r2SCAN+rVV10 gives Rb14Ba2O9 [P-3] a volume per atom of 25.8 A^3/atom.